Calculated properties

When SrEuO(BO₃) [Pnma] is calculated with r²SCAN, the saturation magnetization is 0.70 T.